According to r²SCAN+rVV10, adsorbed GaCl3 on the NH-terminated TiN(111) surface, with NH groups occupying all of the next N positions (non-dissociative adsorption, θ = 1.08 nm⁻²) (remark: an idealized termination) has a min. d(Ga–N), adsorbate Ga to surface N of 1.95 angstrom, a shortest H-bond distance r(H···Cl), surface N-H donor of 2.31 angstrom and a largest Ga-Cl bond length change upon adsorption of 0.112 angstrom.

According to RPBE//rev-vdW-DF2, N(CH3)2* → CH3NCH2* + H* on Al/Co-terminated CoAl(110) (remark: not checked against measurements) has a reaction energy with each species adsorbed separately of -0.70 eV.

According to DD-r²SCAN, the (H_i–H_i) defect complex in monoclinic hafnium oxide in P21/c, no. 14 (total magnetization (μB): 1 for q = +1, 0 for q = 0, metastable minimum for q = 0) (remark: one charge is never the lowest (negative U); a lower electronic state was found; such barriers missed their lab check, and real ones can be far lower) has an Eb,n (classical, CC diagram, q = +1 before capture) of 0.00 eV and a ΔEb for e⁻ capture (Marcus), initial charge state +1 of 0.01 eV.

According to HSE, a Pd_Si center in silicon (charge +1, spin 1/2, about C3v symmetry, nucleus: Si with 3 Si at 2.34 Å and 1 Pd at 2.40 Å, with the most spin) (remark: the isotropic part lacks core polarization) has a ²⁹Si isotropic hyperfine coupling constant of -101 MHz and an anisotropic part b of the silicon-29 hyperfine interaction (where A∥ = a + 2b) of -37.1 MHz.

At the PBEsol ΔSCF on r²SCAN+rVV10 geometries level, a surface Al atom (bonded to 3 O, and to Cl of the adsorbate; 0.5 Å above the adsorbate-free surface's top heavy atom) beside reacted SiH3Cl (split into SiH3 (on O) and Cl (on Al)) on bare, unpassivated (0001) surface of the α polymorph of Al2O3 (adsorbed at an areal density of 0.73/nm²) (remark: its lab check passed, but had no case like this; other products may be lower) shows a XPS chemical shift of Al 2p3/2 from the substrate component of -0.73 eV.

According to ωB97X-D3(BJ), gaseous LuI3⁺ (doublet, cation of: lutetium triiodide) has a Lu partial atomic charge (Hirshfeld) of 0.82 e, a minimum Hirshfeld atomic charge q(I) of -0.07 e, a maximum Hirshfeld atomic charge q_max(I) of 0.12 e, a Hirshfeld spin population ρ_spin(Lu) of 0.01, a lowest spin population on an individual iodine atom from Hirshfeld analysis of 0.00 and a highest I Hirshfeld spin population of 0.49.

At the scalar-relativistic ωB97M-V level, an isolated pair of neutral Cs atoms (lowest electronic state found, relative to the separate atoms) (remark: not checked against measurements) shows an energy relative to the separated atoms at R = 1.4 Å of 98.75 eV, an energy relative to the separated atoms at R = 1.5 Å of 73.70 eV, an energy relative to the separated atoms at R = 1.6 Å of 55.34 eV, an energy relative to the separated atoms at R = 1.8 Å of 29.87 eV, an energy relative to the separated atoms at R = 2 Å of 16.36 eV and an energy relative to the separated atoms at R = 2.2 Å of 8.995 eV.

At the HSE06 on r²SCAN geometries level, an O atom (bonded to 2 In and 1 Zn; 3.71 Å from the defect) at interstitial H (charge +1; as a hydroxyl; nearest metals Ga at 2.5 Å, In at 2.8 Å, In at 2.9 Å, In at 3.0 Å and In at 3.0 Å) in amorphous InGaZnO4 of low density (4.75 g/cm³) (remark: such values missed their lab check; a learned potential made the glass; includes a lasting rearrangement of the glass; the sign means little, as η is near 1) shows a ¹⁷O quadrupolar coupling constant C_Q of -3.89 MHz.

At the RPBE ΔSCF on r²SCAN+rVV10 geometries level, a surface O atom (bonded to C of the adsorbate; 1.9 Å above the adsorbate-free surface's top heavy atom) beside reacted CF (split into CO (with O from the slab, on Ru) and F (on Ru)) on Ru(0001)-(2×2) with 0.25 ML of O in hcp sites (adsorbed at an areal density of 0.99/nm²) (remark: its lab check passed, but had no case like this; other products may be lower) shows an EB(O 1s) (EF = 0, calibrated to one experimental line) of 531.77 eV.

At the r²SCAN ΔSCF on r²SCAN+rVV10 geometries level, a surface N atom (bonded to H and Si, and to Si of the adsorbate; donating an H bond to N; level with the adsorbate-free surface's top heavy atom) beside the adsorbed product of the step N-H* + Si(nPr)Cl3 → N-Si(nPr)Cl2* + HCl on NH2/NH-terminated β-Si3N4(0001) with 6.0 NH2 nm⁻² and 6.0 NH nm⁻² (adsorbed at an areal density of 0.67/nm²) (remark: its lab check passed, but had no case like this; the product may have lower forms) shows a binding energy Eb of the nitrogen 1s level with respect to the vacuum level of the surface without adsorbates (calibrated to one measured line) of 401.53 eV, a XPS chemical shift of N 1s from the substrate component of 1.11 eV, a N 1s initial-state shift vs. the substrate line of 0.76 eV and a N 1s final-state shift vs. the substrate line of 0.35 eV.

According to transition-state theory on ωB97M-V//r²SCAN+rVV10, the reaction [C2H3O2]* + HfCp2Me2 → Me* + [C2H3O2]Hf(C5H5)2Me (HfCp2Me2 = bis(cyclopentadienyl)dimethylhafnium) at a full inhibitor layer of acetic acid (bound by AcOH + OH* → C2H3O2* + H2O; 3.4 per nm²) on a-SiO2 with an OH site density of 4.1 sites/nm² (lateral cell area 1.45 nm², under 10 Pa of gas) (remark: not checked against measurements; a higher saddle may lie on the way; an unconfirmed saddle; one patch of a glass that a learned potential made; the separated products may be too high; the slab has a lower form; with estimated vibrations) has a log10(net TOF / s⁻¹) at 150 °C, without competing reactions of -6.6, a log10(net TOF / s⁻¹) at 250 °C, without competing reactions of -5.7 and a log10(net TOF / s⁻¹) at 350 °C, without competing reactions of -5.1.

According to r²SCAN+rVV10//rev-vdW-DF2, CHF3 on Rh(111) (remark: the same calculation in rev-vdW-DF2 missed its lab check; the slab's lower magnetic state isn't used) has an Ead (negative = bound) of -0.28 eV and a formation energy (gas-phase references: HF, CH4, H2) of 1.84 eV.

At the r²SCAN level, an O atom (bonded to 2 In, 1 Ga and 1 Zn; 3.82 Å from the defect) at interstitial H (charge +1; as a hydroxyl; nearest metals Zn at 2.5 Å, In at 2.6 Å, In at 2.7 Å, In at 2.9 Å and In at 3.2 Å) in non-crystalline In–Ga–Zn oxide with [In]:[Ga]:[Zn] = 2:1:1 (remark: not checked against measurements; a learned potential made the glass; without the cell's charged background, about 0.2 eV higher per unit of positive charge; with the core hole its sign may differ) shows an initial-state contribution to the O 1s binding energy shift from the average over O atoms in the defect-free film of 0.63 eV and an O 1s binding energy shift without final-state effects, relative to the same atom in the absence of the defect of 0.22 eV.

According to harmonic transition-state theory on rev-vdW-DF2, cyclo[C(CH3)(O)CHCHCHCH]* → CH3C(O)CHCHCHCH* on Ir(111) (remark: this method missed its lab check on barriers) has a 200 °C forward rate constant, log10(k/s⁻¹) of 6.0, a 300 °C forward rate constant, log10(k/s⁻¹) of 7.4, a 400 °C forward rate constant, log10(k/s⁻¹) of 8.3 and a lg(k_rev/s⁻¹) at 300 °C of 4.9.

According to rev-vdW-DF2, MoO2Br(a) → MoO2(a) + Br(a) on the Mo(321) facet (remark: this method missed its lab check) has a transition-state energy relative to the adsorbed reactant of 0.08 eV.

According to r²SCAN with spin–orbit coupling, niobium monoxide in Pm-3m, no. 221 (r2SCAN-relaxed structure) has a Sharvin conductance per unit area through the (001) plane of 0.682 ×10¹⁵ S/m², a Sharvin conductance per unit area through the (110) plane of 0.664 ×10¹⁵ S/m² and a Sharvin conductance per unit area through the (111) plane of 0.647 ×10¹⁵ S/m².

At the optB88-vdW//rev-vdW-DF2 level, adsorbed Si3H8 on Si-terminated tetragonal MoSi2(112) (remark: the same calculation in rev-vdW-DF2 missed its lab check) shows an Ead (negative = bound) of -0.64 eV and a reaction energy of formation from gaseous SiH4 and gaseous H2 of -0.45 eV.

According to HSE, zinc substituted for indium near the interface of amorphous Al2O3 with the (001) face of bixbyite In2O3 (located in bixbyite-type In2O3 at a distance of 3.9 Å from interface 1) (remark: one site in one model; shallow levels aren't counted) has an energetically favored charge state for a Fermi energy at the top of the bixbyite In2O3 valence band of 1 e and a most stable charge state for EF at the bixbyite In2O3 CBM of -1 e.

According to rev-vdW-DF2//r²SCAN+rVV10, the etch step *NbO + *Cl → NbOCl(g) (the Nb is an adatom, and takes Cl from the terrace) on Nb(110) with a terrace Cl coverage of 4.9 nm⁻² (cell area 1.23 nm²) (remark: not checked against measurements; the open-shell product is less sure; the saddle may be that of another motion) has an overall energy barrier, desorption included (largest energy rise from any state to any later state) of 5.46 eV.

According to HSE, Na on Ti's site in tetragonal BaTiO3 in P4mm (remark: the perfect host is probably unstable at 0 K; the host's gap is unsure) has a (3-/0) transition level above the valence band of 0.52 eV and a (3-/0) transition level below the conduction band of 2.85 eV.

At the HSE06 (partly with r²SCAN force constants) + T-matrix and Boltzmann transport level, Pb on Ga's site in wurtzite GaN in P63mc (charge +1, no free-carrier scattering, 1e20 defects/cm³, averaged over directions) (remark: the same calculation in r2SCAN missed its lab check on dopants that give free carriers; the defect's scattering is probably a little low; from a small supercell, whose images affect the defect strongly) shows a suppression of the phonon thermal conductivity at room temperature of 58 % and an additional thermal resistivity at room temperature of 5.8 m K/kW.

According to GGA-PBEsol, wurtzite-type ZnO containing La at 12.5% of cation sites and charge-balancing cation vacancies at 6.25% of cation sites (cell and ions relaxed to zero stress, one Zn39La6O48 SQS cell, single ferroelectric domain) (remark: the same calculation in r2SCAN+rVV10 missed its lab check; uncertain, as one strain is very soft) has a piezoelectric charge constant d33 of 15.9 pm/V, a piezoelectric charge constant d31 of -7.4 pm/V and a piezoelectric charge constant d15 of -16.9 pm/V.

According to HSE06 on r²SCAN geometries, Sn-substituted In2O3 (Ia-3, 6.25% of the In sublattice, dopant concentration 1.9×10²¹ cm⁻³) (uncharged dopants in a regular array, each next to 6 oxygen atoms, r2SCAN lattice as before doping, point symmetry -3 at the dopant, SOC ignored) (remark: not checked against measurements; another form is close in energy, and other methods may prefer it) has a doping shift ΔEv of the lowest-energy component of the split VB edge of -0.123 eV, a spectral weight of the lowest VBM-derived level of 15 %, a shift of the second-lowest VBM sublevel (doped − undoped) of -0.073 eV and a spectral weight (SW) of the second lowest of the levels split from the top of the valence band of 80 %.

According to a collision-limit estimate on CCSD(T)//PBE0-D3(BJ), the gas-phase reaction SnH3F → SnH3 + F (remark: not checked against measurements) has a log10(k∞,max/s⁻¹) at 200 °C of -36.9, a log10(k∞,max/s⁻¹) at 300 °C of -27.5 and a log10(k∞,max/s⁻¹) at 400 °C of -20.9.